DFT results

Compound, Space group, Case, Functional, Remark, Result
monoclinic hafnium(IV) oxide, -, "Hf-site Ir, total magnetization (μB): 3 for q = +2, 2 for q = +1, metastable minimum for q = +1", HSE06, the spin is unsure, double donor level (2+/1+) above Ev 0.90 eV; double donor level (2+/1+) below Ec 4.82 eV
4H-SiC, P63mc, "In on C's site, on the 2b site with 4 Si neighbours at a mean 1.88 Å", DD-RSH-CAM, this method missed its lab check, transition level (4+/3+) above Ev 0.38 eV; transition level (4+/3+) below Ec 2.96 eV; triple donor level (3+/2+) above Ev 0.62 eV; triple donor level (3+/2+) below Ec 2.72 eV; double donor level (2+/1+) above Ev 1.17 eV; double donor level (2+/1+) below Ec 2.17 eV